Computed values

Within r2SCAN, LaPdAl$_{2}$ intermetallic (No. 63) is found to have an intensity reflection coefficient at 450 nm of 50 %, an intensity reflection coefficient at 550 nm of 52 %, an intensity reflection coefficient at 633 nm of 55 % and an intensity reflection coefficient at 650 nm of 57 %.
SrIr$_{2}$In$_{2}$ intermetallic (No. 139) was studied in r2SCAN, where its ΔH$_{f}$ equals -0.4 eV/atom.
Y$_{3}$Mg$_{3}$ZnGa$_{2}$ intermetallic (No. 189) was studied in r2SCAN, where its ε′(633 nm) equals -1.8 and its ε$_{2}$ at 633 nm equals 24.
Nb$_{2}$Co$_{3}$Pt$_{4}$ intermetallic (No. 12) was studied in r2SCAN, where its C44 equals 161 GPa, its C55 equals 95.8 GPa, its C66 equals 119 GPa, its C15 equals 30.1 GPa, its C25 equals 20.2 GPa and its C35 equals -55.6 GPa.
BaHf$_{3}$N$_{4}$ (barium hafnium nitride) (No. 194) was studied in r2SCAN, where its ε$_{2}$^inter(3 eV) equals 2.7 and its ε$_{2}$^inter(5 eV) equals 6.5.
Within r2SCAN+rVV10, C$_{10}$H$_{12}$N$_{2}$NiO$_{6}$S$_{2}$ (No. 2) is found to have a C24 of -1.6 GPa, a C25 of -5.4 GPa, a C26 of -7.4 GPa, a C34 of 11.0 GPa, a C35 of -26.0 GPa and a C36 of -6.4 GPa.
Sn$_{4}$BiSb (tin bismuth antimonide) (No. 47) was studied in r2SCAN+rVV10, where its bulk modulus equals 56 GPa.
Within r2SCAN+rVV10, CaLaCuSe$_{3}$ (calcium lanthanum copper selenide) (No. 63) is found to have a m$_{e}$* of 0.81 m0.
TlCuOsCl$_{6}$ (thallium copper osmium chloride) (No. 5) was studied in r2SCAN+rVV10, where its DOS-weighted average of E − E$_{VBM}$ over occupied Os 5d states equals -2.96 eV, its Cl 3p PDOS per atom integrated over occupied states equals 5.4 and its DOS-weighted average of E − E$_{VBM}$ over occupied Cl 3p states equals -3.95 eV.
C$_{10}$H$_{11}$N$_{3}$O (No. 9) was studied in r2SCAN+rVV10 shifted to the HSE06 gap, where its long-wavelength refractive index equals 1.84, its ion-clamped dielectric constant equals 3.40, its refractive index at a wavelength of 589 nm equals 1.95, its birefringence Δn at long wavelengths equals 0.609, its double refraction for 589 nm light equals 0.793 and its direct absorption edge (α = 1 μm⁻¹) equals 3.37 eV.
BiAlO$_{3}$ (bismuth aluminum oxide) (No. 54) was studied in r2SCAN, where its bulk modulus equals 99 GPa.
Mg$_{2}$InWO$_{6}$ (magnesium indium tungsten oxide) (No. 1) was studied in r2SCAN+U, where its m$_{n}$* at 4° to the bc-plane normal equals 0.95 m0, its electron effective mass along c equals 1.3 m0 and its effective electron mass at 24° to the b* axis equals 1.8 m0.
Na$_{3}$LiPu$_{3}$S$_{8}$ (sodium lithium plutonium sulfide) (No. 166) was studied in r2SCAN, where its ΔE to next VB (same spin) equals 0.09 eV.
Ag2In2TeSe3 (C2) was studied in r2SCAN+rVV10, where its EFG tensor eigenvalue V$_{zz}$ for Te equals -26.4 ×10²¹ V/m² and its η$_{Q}$(Te) equals 0.67.
Within r2SCAN, YMg$_{3}$Pd$_{4}$ intermetallic (No. 123) is found to have a L* value of 80, a redness (a*) of 6, a colour coordinate b* of 6 and a CIE 1976 a,b chroma of 9.
Y$_{8}$FeGa$_{2}$ intermetallic (No. 12) was studied in r2SCAN, where its Y 4d projected DOS at the Fermi level (states/eV per Y atom) equals 0.89, its Fe 3d projected DOS at the Fermi level (states/eV per Fe atom) equals 0.47, its Ga 4s projected DOS at the Fermi level (states/eV per Ga atom) equals 0.016 and its Ga 4p projected DOS at the Fermi level (states/eV per Ga atom) equals 0.28.
Au$_{2}$ZrAl intermetallic (No. 225) was studied in r2SCAN, where its calculated E$_{g}$^SOC equals 0.00 eV.
Within r2SCAN, IrPd$_{4}$Al$_{5}$ intermetallic (No. 123) is found to have an ε′(633 nm) of -6.0 and an ε$_{2}$ at 633 nm of 5.2.
Ni8RhPt2 (C2/m) was studied in r2SCAN, where its Ni 3d projected DOS at the Fermi level (states/eV per Ni atom) equals 1.18, its Rh 4d projected DOS at the Fermi level (states/eV per Rh atom) equals 0.84 and its Pt 5d projected DOS at the Fermi level (states/eV per Pt atom) equals 0.50.
Within r2SCAN, Hf$_{2}$Zr$_{3}$TiN$_{6}$ (hafnium zirconium titanium nitride) (No. 12) is found to have a maximum ρλ over the transport axes of 8.75 ×10⁻¹⁶ Ω m².
Within r2SCAN+rVV10, Cs2 O3 Po1 (No. 147) is found to have a Cs 5p PDOS per atom integrated over occupied states of 5.9, a DOS-weighted average of E − E$_{VBM}$ over occupied Cs 5p states of -6.69 eV, a Po 6p PDOS per atom integrated over occupied states of 2.1, a DOS-weighted average of E − E$_{VBM}$ over occupied Po 6p states of -3.00 eV, an O 2p PDOS per atom integrated over occupied states of 5.1 and a DOS-weighted average of E − E$_{VBM}$ over occupied O 2p states of -1.17 eV.
Within r2SCAN, As1 Be1 P1 Si1 (No. 24) is found to have an electron effective mass along c of 0.23 m0, an effective electron mass in the a direction of 0.50 m0 and an electron effective mass along [010] of 0.60 m0.
Y2Mg15Zn2 (R-3m) was studied in r2SCAN, where its interstitial electron count per f.u. equals 14.47.
Within r2SCAN, Ta$_{3}$SnB$_{2}$ (tantalum tin boride) (No. 194) is found to have a C11 of 318 GPa, a C12 of 99.7 GPa, a C13 of 152 GPa, a C33 of 324 GPa and a C44 of 142 GPa.